Formula  System  Functional  Calculated minimum direct energy gap [eV]
monoclinic disilver carbonate  -0.75% [100] uniaxial strain  PBEsol  1.169